Calculated properties

Ca6N3H2I in P-3m1, No. 164 / r²SCAN / mean Bader charge (Ca) 1.42 e / mean Bader charge (N) -2.03 e / mean Bader charge (H) -0.82 e / mean Bader charge (I) -0.81 e
SrIr2 in P6_3/mmc, No. 194 / r²SCAN / mean Bader charge (Sr) 1.32 e / mean Bader charge (Ir) -0.66 e
Sr5Ga2Bi in I4/mcm, No. 140 / r²SCAN / mean Bader charge (Sr) 1.22 e / mean Bader charge (Ga) -1.87 e / mean Bader charge (Bi) -2.25 e
Sc5MgCo4 in P4/mmm, No. 123 / r²SCAN / mean Bader charge (Sc) 1.36 e / mean Bader charge (Mg) -0.03 e / mean Bader charge (Co) -1.69 e